DFT results

DFT (r2SCAN) run on Al6P5As (C222), +2.4% uniaxial strain along [010] finished: V/N = 21.0 Å^3/atom